Simulation summary

tetragonal LaCaBa (P4/nmm), (100) facet, 5.9 Å thick
functional: r2SCAN+SOC
remark: doubtful
density of states within about 0.2 eV of the Fermi level: 1.607 states/eV per atom

monoclinic Sr6GeN2 (C2/m), (010) facet, 10.5 Å thick
functional: HSEsol
density of states within about 0.2 eV of the Fermi level: 0.420 states/eV per atom

CdI2-type titanium(IV) telluride, atomically thin sheet, 1L
functional: PET-OMat-S (machine-learned potential)
remark: doubtful: it includes the strain energy of another functional's geometry
formation energy: -0.71 eV per atom

trigonal AlCuPdY3Mg3 (P3), v_Y⁰ defect, 27-site supercell
functional: HSE06 hybrid DFT
density of states within about 0.4 eV of the Fermi level: 0.595 states/eV per atom

HP2-SiS2 (P21/c), Na substituting for Si (site 3 of 3), 1 in 12
functional: HSE06 hybrid DFT
theoretical widest gap near the Fermi level: 1.659 eV
theoretical gap between filled and empty levels: 1.586 eV
net spin moment of the cell: 1 μB
largest spin moment on one atom: 0.281 μB

clausthalite (lead monoselenide), v_Se⁰ defect, 32-site supercell
functional: HSE06 hybrid DFT
net spin moment of the cell: 0.000 μB
largest spin moment on one atom: 0.000 μB

orthorhombic PtTa (Pmma), (100) facet, 16.1 Å thick
functional: DFT (PBEsol)
density of states within about 0.2 eV of the Fermi level: 0.658 states/eV per atom

CsP2H3O6 (P-1), S substituting for P (site 2 of 2), 1 in 4
functional: DFT (PBEsol)
theoretical widest gap near the Fermi level: 2.479 eV
theoretical gap between filled and empty levels: 0.916 eV

monoclinic AlAg2 (Cm), v_Ag⁰ defect (site 1 of 4), 36-site supercell
functional: r2SCAN meta-GGA
density of states within about 0.4 eV of the Fermi level: 0.268 states/eV per atom

ZrTi4NbN6 (P3m1), neutral Ti vacancy (site 3 of 4), 48-atom cell
functional: r2SCAN meta-GGA
remark: doubtful: the cells may differ in a second way, such as a distortion that only some of them made, so their differences needn't come from the stated change
density of states within about 0.4 eV of the Fermi level: 0.369 states/eV per atom

AcSCl (F-43m), (110) surface, 7.4 Å film
functional: HISS
electron affinity: 1.45 eV

tetragonal PbSr4S5 (I4/mmm), (100) facet, 8.4 Å thick
functional: GAM
electron affinity: 2.54 eV

orthorhombic Cu2La2O5 (Pbam), Gd_La defect, site fraction 1/8
functional: r2SCAN meta-GGA
remark: doubtful
net spin moment of the cell: 3.078 μB

InGaB2P4 (Amm2), neutral Ga interstitial, 32-atom cell
functional: DFT (PBEsol)
density of states within about 0.4 eV of the Fermi level: 0.139 states/eV per atom

rhombohedral cadmium monosulfide (R3m), O_i⁰ defect, supercell size: 40 atoms, chemical potential limit: S-rich
functional: HSE06 hybrid DFT
formation energy: 0.37 eV

Ga2TeS (C2/m)
functional: rVV10
bulk modulus: 28 GPa

orthorhombic NiZrSi2 (Cmcm), (001) facet, 7.6 Å thick
functional: r2SCAN meta-GGA
density of states within about 0.2 eV of the Fermi level: 0.452 states/eV per atom

orthorhombic TaZrCrC3 (Imm2), Si_C defect (site 3 of 3), site fraction 1/15
functional: DFT (PBEsol)
lattice constant a: 3.166 Å
lattice constant b: 4.573 Å
lattice constant c: 9.200 Å
change in volume per atom: 2.577 %

tetragonal PtCo2Fe (P4mm)
functional: DFT (PBEsol)
density of states within about 0.2 eV of the Fermi level: 0.886 states/eV per atom
mean Fermi velocity: 3.323 10⁵ m/s
spin polarisation near the Fermi level: -54.99 %
shear modulus (Hill average): 104.5 GPa
Young's modulus (Hill average): 273.1 GPa
elastic constant C11: 422.3 GPa

La2RuIrP2O2 (P-4m2), neutral O vacancy (site 2 of 2), 32-atom cell
functional: HSE06 hybrid DFT
density of states within about 0.4 eV of the Fermi level: 0.203 states/eV per atom

cubic MnCu3LiSe4 (P-43m), Cr_Mn defect, site fraction 1/4
functional: PBEsol+DMFT
largest lasting moment of a d shell in the paramagnet: 3.877 μB
largest instantaneous moment of a d shell: 4.000 μB

Y2Pd6B (P4/mmm), neutral Pd vacancy (12-fold site), 36-atom cell
functional: HSE06 hybrid DFT
density of states within about 0.4 eV of the Fermi level: 0.276 states/eV per atom

tetragonal MgK2GeS4 (I-42m), (100) facet, 7.6 Å thick
functional: HSE06 hybrid DFT
ionization energy: 6.95 eV

SrScCuTe3 (P21/m)
functional: r2SCAN+rVV10
hole mass (harmonic mean over directions): 0.441 m_e